Simulation summary

* CH3OH* → CH3O* + H* step on the (211) facet of Rh precovered with 1.7 hfac per nm², 1.78 nm² cell, hfac: hexafluoroacetylacetonate: r²SCAN+rVV10//rev-vdW-DF2 (remark: the same calculation in rev-vdW-DF2 missed its lab check on clean surfaces' barriers; the layer has a lower arrangement that the search missed; the search may have missed a lower arrangement of the layer; the slab's lower magnetic state isn't used; the clean surface's cell may differ in width) transition-state destabilisation relative to the clean surface, both energies referenced to the gas (positive = less stable) 0.17 eV
* aminated monoclinic HfO2(001) with 3.8 bridging NH2 and 3.8 bridging OH per square nanometre, band of the bend of NH bonded to two Hf and Si (mixed with the Si-N stretch of NH bonded to two Hf and Si; rock of CH3 bonded to Si; the lower in wavenumber of 2 such; 2 modes per cell) at the reacting site after the step N-H* + SiMe3(NMe2) → N-SiMe3* + HNMe2, cell area 1.1 nm²: r²SCAN+rVV10 (remark: not checked against measurements; the product may have lower forms) IR intensity per cell from the dynamic dipole normal to the surface 13 km/mol
* β-Si3N4(10-10) covered with NH2 (4.5 nm⁻²) and NH (4.5 nm⁻²), band of the free N-H stretch of hydrogen-bonded NH2 bonded to Hf and Si (one mode per cell) at the reacting site after the step N-H* + Hf(NMe2)4 → N-Hf(NMe2)3* + HNMe2, cell area 1.3 nm²: rev-vdW-DF2 (remark: not checked against measurements; the product may have lower forms) IR intensity per cell from the dynamic dipole normal to the surface 0.6 km/mol
* germanium at the coincidence-lattice interface of molybdenum (110) with the titanium-terminated (111) face of TiN, A = 0.98 nm² per solute, coincidence lattice of 14:13 surface meshes, azimuthal rotation 0.8°, TiN strained by 0.2% and -2.7%: GGA-PBEsol (remark: the same calculation in r2SCAN missed its lab check; an idealized interface, with no sites tried inside the TiN) free-surface minus interface segregation energy per solute atom (Rice-Wang, negative = embrittling), with the solute on the TiN fracture surface -0.22 eV
* solid Cu(hfac)2(C4H4N2) (C4H4N2 has SMILES c1cncnc1), molecules joined by long bonds, space group I41cd, 8 formula units per primitive cell: rev-vdW-DF2 (remark: this method missed its lab check on differences between like compounds; this functional's sublimation energies depend on the pseudopotentials) static energy of sublimation ΔE_sub, phonons and molecular vibrations excluded 138.2 kJ mol⁻¹, approximate solid-to-gas enthalpy change at 298 K (static energy change − 2RT) 133.2 kJ mol⁻¹, ΔE (crystal → unrelaxed gas-phase molecules) 159.5 kJ mol⁻¹, monomer relaxation energy E(optimized) − E(crystal geometry) -21.3 kJ mol⁻¹
* amorphous In-Zn-O with In:Zn = 1:5, Zn atom (bonded to 4 O; 3.73 Å from the defect) at an O vacancy (charge +2; the missing O was bonded to 4 Zn; nearest metals Zn at 2.1 Å, Zn at 2.4 Å, Zn at 2.5 Å, Zn at 3.1 Å and Zn at 3.2 Å): r²SCAN (remark: such values missed their lab check; a learned potential made the glass; includes a lasting rearrangement of the glass) zinc-67 quadrupolar coupling C_Q 18.0 MHz, EFG tensor asymmetry 0.82
* amorphous In-Zn oxide (In:Zn = 5:1), O atom (of a hydroxyl; neighbours In at 2.05 Å (which has 4 O), In at 2.18 Å (6 O); H at 0.978 Å; 0.98 Å from the defect) at interstitial H (charge -1; as a hydroxyl; nearest metals In at 2.7 Å, In at 2.7 Å, In at 2.9 Å, In at 3.3 Å and In at 3.3 Å): LAK ΔSCF on r²SCAN geometries (remark: a learned potential made the glass; metals trap two of the electrons, and in HSE06 such forms are almost never as stable as charge +1; includes a lasting rearrangement of the glass; without the cell's charged background, about 0.2 eV higher per unit of positive charge) oxygen 1s core-level binding energy minus its mean value in the film without defects 1.70 eV
* hydroxylated β-Ga2O3(010) with 5.8 terminal and 5.8 bridging OH/nm², reaction OH* + tBuOH → OtBu* + H2O (surface group's replacement), 1.37 nm² surface cell: r²SCAN+rVV10 (remark: not checked against measurements; the barrier may be largely the molecule's release from another site) ΔE‡ (from the adsorbed state) 0.90 eV, relative energy of the transition state (zero = separated reactants) -0.21 eV, reverse activation energy from the adsorbed products 0.75 eV, maximum uphill energy along the full pathway through desorption, from any state to any later one 1.01 eV
* oxygen vacancy with 2 incorporated hydrogen atoms near the interface of monoclinic HfO2(001) on amorphous SiO2, located in the monoclinic-phase HfO2, 0.7 Å off interface #1: HSE (remark: one site in one model; not checked against measurements) E_b relative to 2 free H atoms (positive if bound), at fixed charge q = +2 4.91 eV, E_b relative to 2 free H atoms (positive if bound), at fixed charge q = +1 3.84 eV, E_b relative to 2 free H atoms (positive if bound), at fixed charge q = 0 5.87 eV, binding energy (positive if bound) relative to 2 free H atoms (Fermi level at mid-gap of monoclinic HfO2) 4.91 eV, binding energy (positive if bound) relative to 2 free H atoms (Fermi level at the CBM of monoclinic HfO2) 6.18 eV
* (111) face of bare gold, ordered monolayer of the phosphonic acid C11H23O3P (R-PO(OH)2 → RPO3H* + ½ H2, R = undec-10-enyl), areal density 3.43 nm⁻², 1-molecule supercell: rev-vdW-DF2 (remark: without the herringbone reconstruction) gauche defect count of the molecular tails 0 per cell, ⟨N_bonds⟩ (molecule–surface) 2 per molecule, mean bond length between adsorbate O and surface Au 2.29 Å
* Ru(CH2CHCHCH2)(CO)3 on CH2CHCHCH2-precovered Ru(0001) (1.9 CH2CHCHCH2/nm²), surface cell area 1.59 nm²: optB88-vdW//rev-vdW-DF2 (remark: the same calculation in rev-vdW-DF2 missed its lab check on clean surfaces; a ligand is bound by another atom than usual) energy of adsorption (negative = exothermic) -3.89 eV, adsorption energy relative to that on the clean surface (positive = destabilized) 0.11 eV
* fluorinated ZnO(10-10) surface of wurtzite, 11.9 F per nm², F atom (bonded to 2 Zn of the surface) of reacted ClF3 (split into ClF2 (on O and Zn) and F (on Zn)), surface coverage 0.75 nm⁻²: r²SCAN on r²SCAN+rVV10 geometries (remark: the surface is metastable, as it has a lower form; other products may be lower) ground-state Bader charge of F -0.67 e, Bader charge on F in the core-hole state, including the charge of the hole -0.02 e, adsorbate Bader electron gain in the core-hole state (overstates charge transfer) 0.28
* ligand-exchange pathway from WH2F4 + SiH4 to WH3F3 + SiH3F in the gas phase: transition-state theory with Eckart tunneling on PW6B95-D3(BJ)//ωB97X-D3(BJ) (remark: not checked against measurements; a structure keeps a stray imaginary mode) log₁₀ of the rate coefficient in cm³ molecule⁻¹ s⁻¹ at 100 °C in the high-pressure limit -16.1, log₁₀ of the rate coefficient in cm³ molecule⁻¹ s⁻¹ at 200 °C in the high-pressure limit -15.5, log₁₀ of the rate coefficient in cm³ molecule⁻¹ s⁻¹ at 300 °C in the high-pressure limit -15.1, log₁₀ of the rate coefficient in cm³ molecule⁻¹ s⁻¹ at 400 °C in the high-pressure limit -14.7
* Ge vacancy near the SiO2/Ge(001) interface, 7.7 Å into Ge from interface 1, 4-fold Ge-coordinated site: HISS (remark: one site in one model; shallow levels aren't counted) most stable defect charge state with the Fermi energy at the top of the germanium valence band 0.00 e, stable charge state with the Fermi level at the conduction band minimum of Ge -3 e
* ZnSe (F-43m) at a substitutional Li doping level of 6.9×10²⁰ cm⁻³ (Zn-site dopant fraction x = 3.12%), periodic dopants in the neutral charge state, lattice vectors of the r2SCAN-relaxed undoped host, spin-orbit effects omitted: HSE06 on r²SCAN geometries (remark: this method missed its lab check) Burstein–Moss shift of the undoped host at the same hole concentration in the rigid-band approximation 0.279 eV, hole optical mass from rigid-band filling of the pure host to the same carrier concentration 0.672 m₀, ħω_p (unscreened, undoped host in the RBA, equal hole density) 1.19 eV
* the gas-phase abstraction Cu(P(CH3)3)(acac) + CH3 → Cu(CH3C(O)CHC(CH2)O)(P(CH3)3) + CH4, acac: acetylacetonate: ωB97M-V//ωB97X-D3(BJ) (remark: this method missed its lab check on activation energies) enthalpy of activation at 298 K (doublet pathway, from separated reactants) 42.1 kJ mol⁻¹
* excess Rh atom in non-crystalline W2N, relaxed from the largest voids, site-averaged: r²SCAN (remark: this method missed its lab check; a learned potential made the glass; the glass settled further at some sites; an estimate, as the glass settled further at some sites; single hops understate the barrier to diffusion) solution energy at the easiest hop's saddle against bulk Rh 1.70 eV
* NbSi2 (P6222), B trapped at a vacancy of Si, B next to 7 Si and 5 Nb: r²SCAN (remark: not checked against measurements) vacancy trapping energy of interstitial boron neglecting zero-point energy (positive when trapping is favorable) 1.71 eV, interstitial B–vacancy binding energy including zero-point energy (positive = attractive) 1.77 eV
* initially bare Si(111), with adatoms and rest atoms (2×2), then modified (added H: 1.3 per nm²), recoil ejection of SiH from the surface, kick along the outward normal to the group SiH as a whole, which has 3 Si-Si bonds to the surface and whose Si lies 1.49 Å below the highest atom, 1.54 nm² cell at 0 K: r²SCAN molecular dynamics (remark: this method missed its lab check on differences between elements' cohesive energies) threshold energy for recoil ejection 8.88 eV, ratio of threshold recoil energy to frozen-atom removal energy 1.27
* amorphous In-Ga-O with In:Ga = 1:5, H atom (of a hydroxyl; nearest O at 0.981 and 1.75 Å; its O has Ga at 2.00 Å (which has 5 O), In at 2.17 Å (6 O), In at 2.43 Å (5 O)) at an O vacancy holding two H (charge +2; as one H on metal and a hydroxyl; the missing O was bonded to 3 Ga; nearest metals Ga at 1.9 Å, Ga at 2.2 Å, Ga at 2.3 Å, In at 3.5 Å and Ga at 3.7 Å): LAK on r²SCAN geometries (remark: such values missed their lab check, which had only other elements; a learned potential made the glass) ²H quadrupole coupling constant C_Q 0.235 MHz, EFG tensor asymmetry 0.14
* HfZrO4 (Pc), Ta on Hf's site next to interstitial H, net spin 0 μB at charge 0 and 1 μB at charge -1, in a metastable form at charge -1: r²SCAN (remark: such energies were too low in their lab check) vertical electron photoionization energy of the defect in charge state -1 1.18 eV
* interstitial O near the a-SiO2/a-InGaZnO4 interface, 4.7 Å into the amorphous InGaZnO4 from interface 1, bonded to 1 In + 1 O + 1 Zn at charge +2, bonded to 1 Ga + 1 In + 1 Zn at charge -2, Fermi level at the VBM of amorphous InGaZnO4, against O2 molecules: HSE (remark: one site in one model; not converged with the cell's size; its depth differs with its charge; not checked against measurements) formation energy (q = +1) -0.21 eV
* amorphous In-Ga-Zn oxide (In:Ga:Zn = 2:3:1), Ga atom (with a share of the trapped electrons; neighbours O at 1.84, 1.88 and 1.89 Å; nearest metal In at 2.63 Å; 4.05 Å from the defect) at interstitial H (charge -1; as a hydroxyl; nearest metals Zn at 2.3 Å, Zn at 2.4 Å, Ga at 2.5 Å, Ga at 2.6 Å and Zn at 2.7 Å): HSE06 ΔSCF on r²SCAN geometries (remark: not checked against measurements; a learned potential made the glass; metals trap two of the electrons, and in HSE06 such forms are almost never as stable as charge +1; without the cell's charged background, about 0.2 eV higher per unit of positive charge) gallium 2p core-level binding energy minus its mean value in the film without defects -0.56 eV
* (111) face of bare aluminum, ordered monolayer of the amine C18H39N (R-NH2 → RNH2*, R = octadecyl), areal density 3.63 nm⁻², 1-molecule supercell: BEEF-vdW on rev-vdW-DF2 geometries (remark: this kind of calculation missed its lab check; such changes were mostly too negative; a thicker slab binds a little more weakly) work function shift ΔΦ on coating -2.41 eV
* CH3CH2CH2CH3 adsorbed on the Al/Cu-terminated (101) surface of θ-CuAl2: rev-vdW-DF2 maximum C-C bond length within the adsorbate 1.53 Å
* deposition of NiSi(s) from Ni(PF3)4(g) and 1/2 Si2H6(g), releasing 4 PF3(g) and 3/2 H2(g): RPBE//rev-vdW-DF2 (remark: this method missed its lab check, putting depositions too far uphill) Δ_rG at 200 °C, p_i = 1 bar for every gas -2.60 eV, Δ_rG at 300 °C, p_i = 1 bar for every gas -3.17 eV, Δ_rG at 400 °C, p_i = 1 bar for every gas -3.73 eV
* otherwise H-terminated diamond (110) surface, reaction H(g) + CH3* → CH4(g) (abstraction by a radical) at a surface C atom, C-H at a neighbouring site, 1.07 nm² periodic surface cell: r²SCAN+rVV10 (remark: this method missed its lab check on barriers) ΔE‡ (from the adsorbed state) 0.77 eV, relative energy of the transition state (zero = separated reactants) 0.74 eV, reverse activation energy from the adsorbed products 2.87 eV, maximum uphill energy along the full pathway through desorption, from any state to any later one 0.77 eV
* amorphous In-Zn-O with In:Zn = 1:3, O atom (bonded to 4 Zn; 3.85 Å from the defect) at interstitial H (charge +1; as a hydroxyl; nearest metals Zn at 2.3 Å, In at 2.5 Å, In at 2.5 Å, In at 2.7 Å and In at 2.8 Å): HSE06 on r²SCAN geometries (remark: such values missed their lab check; a learned potential made the glass) ¹⁷O C_Q 1.58 MHz
* atomic Cl adsorbed on Si-terminated tetragonal MoSi2(112) precovered with 1.8 C6H6 per nm², 1.65 nm² cell: optB88-vdW//rev-vdW-DF2 (remark: the same calculation in rev-vdW-DF2 missed its lab check on clean surfaces; an adsorbed state may be short-lived) energy of adsorption (negative = exothermic) -3.70 eV
* MgO (Fm-3m), N on O's site next to a vacancy of Mg, charge -1, spin 1, about C2v symmetry: r²SCAN on HSE06 geometries (remark: such values missed their lab check; not corrected for spin contamination; values under 150 MHz may be the supercell's) electron spin dipole-dipole part of the fine-structure parameter D 40137 MHz, magnitude of the transverse zero-field splitting from dipolar spin-spin coupling alone 79 MHz
* beta-PbF2 (111), reaction Pb(PMe3)* + PMe3(g) → Pb(PMe3)2* at a top Pb atom (originally bonded to 7 F), 1.35 nm² surface cell: RPBE//r²SCAN+rVV10 (remark: not checked against measurements; a state may be metastable; crowded by its periodic images) energy change on ligand uptake 1.24 eV
* 2H-aluminium nitride, Hf_Al–V_N complex, charge +1, spin 1/2, about Cs symmetry, nucleus: Hf with 4 N at 2.04 to 2.88 Å, part of the defect and with the most spin: PBEsol on HSE06 geometries (remark: hardly checked against measurements for such a metal; the orbital term is left out, and may be large; the isotropic part lacks core polarization) ¹⁷⁷Hf Fermi contact hyperfine interaction 20.4 MHz, ¹⁷⁷Hf dipolar HFC A_dip (A∥ = A_iso + 2A_dip) 26.4 MHz